Simulation summary

* non-crystalline InGaZnO4, O atom (bonded to 1 Ga and 2 Zn; 2.62 Å from the defect) at an O vacancy holding one H (charge +1; as H on metal; the missing O was bonded to 1 In, 1 Ga and 2 Zn; nearest metals Zn at 2.1 Å, Ga at 2.1 Å, In at 2.1 Å, Zn at 2.3 Å and Zn at 3.3 Å): HSE06 on r2SCAN geometries (remark: such values missed their lab check; a learned potential made the glass) quadrupole coupling C_Q of ¹⁷O 4.63 MHz